DFT results

[HSE06-D3(BJ)//r2SCAN+rVV10] α-cristobalite SiO₂(101) with a single-silanol density of 4.9 × 10^14 cm⁻², etch step (*NH)2(*O)SiF + HF(g) + NH3(g) → (*NH)(*O)SiF2···*NH2 + NH3(g) (HF adding across the Si-N back bond, with NH3 as the proton's relay; NH in place of two of the site's O neighbours), 1.63 nm² surface cell (remark: not checked against measurements; a proton is already shared or passed in the adsorbed state): co-adsorption energy of both molecules before reaction (negative if bound) = -1.42 eV